Crystal; Symmetry; Case; Theory; Calculated direct band gap [eV]
trirutile LiNbO₆W; -; -; r2SCAN+rVV10; 2.918
monoclinic Al₂Ga₃P₂Sb₃; Cm, #8; -; r2SCAN meta-GGA; 0.976
GaN; -; (110) film, about 8 Å thick, with Sc for the outermost Ga; HSEsol; 1.526
monoclinic BiSSbTe₂; Cm, #8; -; HSE06@PBE; 0.870